Calculated properties

compound & system & functional & remark & ionisation energy (mean of both faces) [eV] & electron affinity (mean of both faces) [eV] & theoretical band gap (counting any surface states) [eV] \\
\hline
free-standing Hf₀.₅Zr₀.₅O₂ slab (parent phase: polar orthorhombic Pca21, orientation: (010), cation layers: 8) & polar axis along c, alternating Hf and Zr planes, 2 H₂O adsorbed per 27 Å² surface cell on each side & HSE06 on r2SCAN+rVV10 geometries & not checked against measurements; sensitive to the arrangement of H; the k-mesh can miss a band edge & 7.80 & 2.07 & 5.73 \\